crystal & symmetry & theory & result \\
\hline
TaO2 & Pbca & r²SCAN & mean phonon frequency (Ta) 171 cm-1; mean phonon frequency (O) 457 cm-1 \\
monoclinic AgSc(CO₃)₂ & C2/c & r²SCAN & mean phonon frequency (Ag) 83 cm-1; mean phonon frequency (Sc) 258 cm-1; mean phonon frequency (C) 1002 cm-1; mean phonon frequency (O) 509 cm-1 \\
La3MnAlS7 & P63 & r²SCAN & mean phonon frequency (La) 104 cm-1; mean phonon frequency (Mn) 142 cm-1; mean phonon frequency (Al) 338 cm-1; mean phonon frequency (S) 226 cm-1 \\
ferroelectric sodium nitrite & - & r²SCAN & mean phonon frequency (Na) 175 cm-1; mean phonon frequency (N) 654 cm-1; mean phonon frequency (O) 419 cm-1 \\